With PBEsol, we obtain for Mn substituting for Nb in rock-salt NbC (Fm-3m) (1 in 16) (remark: doubtful) a net spin moment of the cell of 1.726 μB. With AM05, we obtain for a neutral Nb vacancy (14-fold site) in Ta2Nb2W7Mo (P3m1) (36-atom cell, from the pure elements) (remark: doubtful: it includes the strain energy of another functional's geometry) a defect formation energy of 4.89 eV.